DFT results

With PBEsol, we obtain for the band of the bend of OH bonded to Hf (2 modes per cell) at the reacting site before the step Hf-O-H* + Ti(OMe)4 → Hf-O-Ti(OMe)3* + MeOH (earlier: HfCl4 binds at O-H and loses Cl as HCl, then H2O replaces the grafted group's Cl with OH, releasing HCl (three times)) on hydroxylated (101) face of α-cristobalite SiO2 with 4.9 OH nm⁻² present as single silanols (1.6 nm² per periodic cell) (remark: such values missed their lab check in r2SCAN+rVV10; less sure, as it couples to atoms that were held) an intensity-weighted ⟨ν̃_harm⟩ of 647 1/cm.